CsNaMg2Bi2 (No. 99) was studied in hybrid DFT (HSE06), where its computed bandgap equals 0.7 eV.
a SrPd2Ga(10-10) slab (No. 194) (d_slab = 7.5 Å) was studied in DFT (r2SCAN), where its computed bandgap equals 0.0 eV.
Mn7FePd6Ni2 (No. 5) was studied in DFT-PBEsol (remark: not the ground state), where its computed bandgap equals 0.0 eV.
Ir3CuZn4 (No. 139) was studied in DFT (r2SCAN), where its computed bandgap equals 0.0 eV.
The (11-20) surface of Zr2Ni3Sn2 (R3m) (10.9 Å film) was studied in HISS, where its computed bandgap equals 0.0 eV.
The (110) surface of IrRh (Pmmn) (11.0 Å film) was studied in LDA (VWN), where its computed bandgap equals 0.0 eV.
As measured, FeNb2O6 (columbite, Pbcn) has a band gap of 2.08 eV (Fe2+ to Nb5+ charge transfer). Within DFT-PBEsol, iron(II) niobate (No. 12) is found to have a computed bandgap of 0.0 eV.
a Nb4AlC2As(11-20) slab (No. 187) (d_slab = 8.0 Å) was studied in hybrid DFT (HSE06), where its computed bandgap equals 0.0 eV.
a TaNbInC(11-20) slab (No. 187) (d_slab = 7.9 Å) was studied in HISS, where its computed bandgap equals 0.0 eV.
Within DFT (r2SCAN), MnAl4 (I4/m) is found to have a computed bandgap of 0.0 eV.
Within r2SCAN+rVV10, SrCuCo2F8 (No. 65) is found to have a computed bandgap of 0.3 eV.
Experimentally, Cu5Sn (phase not stated) has a band gap of 0 eV (metallic, no gap). Cu5Sn (No. 65) was studied in HSE03, where its computed bandgap equals 0.0 eV.
A 2D form of sodium hexachlorozirconate (No. 148) (layer count 1) was studied in HSE06+D3(BJ), where its computed bandgap equals 5.2 eV.
Within DFT (r2SCAN), a NaCuZrTe3(001) slab (No. 62) (d_slab = 5.4 Å) is found to have a computed bandgap of 0.8 eV.
BaMgZr2O6 (No. 121) was studied in DD-RSH-CAM, where its computed bandgap equals 6.2 eV.
Within evGW0@r2SCAN, a RbSrCl2Br(100) slab (No. 127) (d_slab = 3.8 Å) (remark: doubtful) is found to have a computed bandgap of 8.1 eV.
a TiTaNbMo6(100) slab (No. 42) (d_slab = 9.1 Å) was studied in hybrid DFT (HSE06), where its computed bandgap equals 0.0 eV.
In the lab, bulk Ga (Cmce) shows a band gap of 0 eV (a metal, no gap). a gallium-III(110) slab (No. 139) (d_slab = 6.0 Å) was studied in hybrid DFT (HSE06), where its computed bandgap equals 0.0 eV.
a Cu4Al(10-11) slab (No. 164) (d_slab = 9.0 Å) was studied in DFT (LDA), where its computed bandgap equals 0.0 eV.
MgCd2SSe2 (No. 36) was studied in HSE03, where its computed bandgap equals 2.2 eV.
Within hybrid DFT (HSE06), PbCd3Se3S (No. 8) is found to have a computed bandgap of 1.8 eV.
Within hybrid DFT (HSE06), Mg4Pd5Au (No. 123) is found to have a computed bandgap of 0.0 eV.
Within hybrid DFT (HSE06), Cs4CuAg3O4 (No. 42) is found to have a computed bandgap of 2.6 eV.
Within DFT (r2SCAN), Sn6SSe5 (No. 12) is found to have a computed bandgap of 0.0 eV.